Relaxed structures from a DFT study of these cases:
- an O vacancy with added N near the interface of amorphous HfO2 on amorphous SiO2
- an O vacancy near the interface of amorphous HfO2 on amorphous SiO2

They can include metastable forms and reference structures, such as a clean host or a free molecule. Learned potentials proposed many of the starting structures, and made any amorphous part.

A periodic cell (Hf40O150Si35), relaxed in r2SCAN:
225
Lattice="11 0 0 0 11 0 0 0 24.3671" pbc="T T T"
O 6.958 3.666 0.15
Si 7.896 2.333 0.231
Hf 7.998 7.329 0.156
Hf 3.269 10.792 0.183
O 1.164 3.231 0.565
O 0.703 8.746 0.556
Hf 4.277 7.64 0.854
O 6.924 1.231 0.978
O 9.25 2.76 1.056
Hf 10.552 4.604 1.149
O 1.595 0.272 1.219
O 6.201 8.018 1.223
O 8.69 5.772 1.438
O 8.962 8.667 1.438
Hf 10.768 10.427 1.405
Hf 7.199 10.058 1.503
O 3.922 0.908 1.849
O 3.385 9.284 1.864
O 8.935 0.124 1.997
Hf 2.148 2.079 2.087
O 0.606 5.863 2.283
O 3.414 6.726 2.427
O 4.118 3.392 2.498
Hf 5.6 1.963 2.688
O 0.103 1.323 2.855
O 5.764 10.788 2.931
O 7.337 3.003 2.976
O 0.173 9.138 3.005
Hf 9.203 1.872 3.116
O 9.786 4.107 3.213
Hf 7.876 4.964 3.191
Hf 1.616 7.64 3.209
O 1.427 3.417 3.41
O 7.509 9.177 3.355
Hf 9.302 8.31 3.462
Hf 3.678 10.452 3.494
Hf 4.013 5.117 3.618
O 5.969 5.529 3.588
O 2.484 0.995 3.924
Hf 0.365 4.979 4.329
O 8.328 6.673 4.272
O 8.167 0.603 4.402
O 10.921 7.114 4.438
O 2.183 5.979 4.535
O 2.754 8.75 4.46
O 5.359 1.691 4.634
Hf 6.621 10.171 4.867
Hf 1.121 1.983 5.063
O 10.001 2.331 5.153
O 4.626 10.232 5.24
O 3.908 3.913 5.26
O 7.624 4.447 5.418
O 9.297 9.102 5.38
O 4.469 6.342 5.511
O 6.132 8.224 5.455
Hf 6.547 6.256 5.689
O 0.288 0.191 5.818
O 1.315 3.901 5.799
O 10.154 5.291 6.027
Hf 9.206 0.3 6.116
Hf 4.146 8.417 6.136
Hf 4.466 2.261 6.34
Hf 9.918 7.321 6.27
Hf 9.063 3.612 6.547
Hf 2.802 5.221 6.518
O 2.45 1.662 6.637
O 7.296 10.638 6.721
O 8.075 6.864 7.001
O 8.364 1.834 7.125
O 0.491 8.203 7.131
O 4.909 0.608 7.543
O 3.286 7.056 7.48
O 2.744 9.745 7.476
Hf 0.806 10.209 7.452
O 5.94 2.932 7.576
O 1.226 5.701 7.79
O 10.989 3.091 7.896
O 3.47 3.761 7.854
O 5.107 8.84 7.901
O 9.789 10.479 7.945
O 5.893 5.851 7.959
Hf 6.788 1.009 8.209
Hf 1.877 2.337 8.546
O 8.713 4.25 8.476
Hf 1.757 7.541 8.708
O 0.878 0.608 8.939
Hf 7.815 6.133 8.883
Hf 4.084 10.405 8.983
Hf 10.929 4.72 9.054
O 9.832 6.615 9.086
Hf 5.078 4.098 9.215
Hf 4.93 7.425 9.329
O 3.398 1.366 9.538
O 8.498 1.274 9.638
O 0.512 9.044 9.596
O 6.21 10.504 9.595
O 3.261 8.545 9.723
O 3.886 5.805 9.849
O 6.984 7.697 9.761
Hf 10.119 0.036 9.924
O 1.536 3.787 9.893
O 6.042 2.315 10.03
O 6.82 4.793 10.163
Hf 7.974 3.116 10.347
O 1.124 6.358 10.279
O 9.174 9.353 10.712
O 9.808 3.953 10.752
Hf 10.489 7.683 10.787
O 3.985 3.687 11.005
Hf 7.131 9.385 10.98
O 4.106 10.677 11.25
O 5.188 8.37 11.339
O 10.737 1.242 11.444
Hf 2.495 5.073 11.393
Hf 4.3 1.761 11.451
O 8.967 6.634 11.697
O 7.516 10.946 12.135
Si 4.261 9.399 12.223
O 8.251 2.5 12.335
Hf 10.46 2.933 12.315
O 0.945 4.286 12.379
O 0.517 7.467 12.473
O 2.686 1.801 12.622
O 5.743 1.778 12.834
Si 7.263 1.288 12.97
O 3.451 5.969 13.024
O 7.389 8.163 12.981
O 2.868 9.055 12.967
Si 8.468 6.923 13.178
O 5.32 9.746 13.448
O 7.757 5.673 13.943
Si 1.923 1.513 13.984
Si 0.25 7.197 14.025
O 1.337 10.991 14.029
Si 6.297 8.662 14.139
O 0.672 2.623 14.199
O 9.636 7.391 14.204
Si 2.052 9.543 14.297
O 9.654 3.96 14.416
Si 4.323 6.091 14.368
O 5.452 7.317 14.444
O 7.712 0.996 14.514
O 5.017 4.625 14.638
O 0.647 5.708 14.619
O 1.028 8.393 14.795
Si 0.253 4.154 14.877
Si 8.361 4.754 15.133
O 2.885 1.81 15.213
O 7.271 9.421 15.204
O 3.104 9.773 15.488
Si 7.893 10.883 15.668
O 7.196 3.831 15.767
O 3.516 6.39 15.776
Si 5.578 3.917 15.99
O 9.451 10.943 16.17
O 9.05 5.569 16.34
O 5.037 2.437 16.375
O 0.471 3.905 16.444
Si 3.529 1.936 16.672
O 7.115 0.246 17.034
Si 3.48 10.001 17.026
O 0.525 1.322 17.092
O 5.048 9.735 17.136
O 5.023 4.8 17.242
Si 4.183 6.193 17.248
O 3.357 0.55 17.459
Si 10.128 0.579 17.513
Si 1.016 2.827 17.533
O 2.623 2.969 17.542
O 5.319 7.277 17.61
Si 8.995 5.698 17.957
O 2.611 9.039 17.97
Si 6.285 10.262 17.995
O 9.26 1.741 18.266
O 3.049 6.426 18.384
O 7.628 6.383 18.372
O 10.234 6.582 18.474
O 7.093 8.937 18.477
O 10.344 10.431 18.628
O 8.962 4.258 18.654
Si 6.499 7.443 18.691
O 0.353 3.167 18.965
Si 2.643 7.857 19.076
Si 9.751 2.983 19.203
O 5.887 0.095 19.315
O 1.2 7.716 19.723
Si 10.685 7.229 19.888
Si 9.797 10.135 20.134
O 5.991 7.154 20.201
O 3.687 8.323 20.236
O 9.802 8.53 20.295
O 8.302 10.696 20.356
Si 6.856 0.373 20.576
O 6.997 1.964 20.771
O 9.464 2.769 20.775
O 10.519 6.127 21.072
Si 4.726 7.483 21.16
O 10.749 10.894 21.2
O 3.915 6.174 21.645
Si 8.109 2.734 21.658
O 6.153 10.765 21.885
O 7.597 4.219 22.013
O 5.324 8.343 22.415
Si 0.306 0.339 22.649
O 0.864 1.877 22.587
Si 10.629 6.544 22.649
O 0.963 7.522 22.622
O 2.471 4.111 22.753
O 5.069 4.157 22.799
Si 3.764 5.115 22.883
O 1.614 10.298 22.925
Si 6.076 9.653 23.027
O 8.307 1.937 23.066
O 9.34 7.365 23.11
Si 6.566 4.582 23.224
Si 1.889 2.78 23.484
Si 1.496 8.712 23.547
O 6.694 6.117 23.613
O 10.763 5.305 23.689
O 3.096 8.673 23.833
O 7.474 9.331 23.773
O 10.345 0.051 23.883
O 3.057 1.765 23.974
O 3.783 5.973 24.24
O 5.228 10.245 24.293
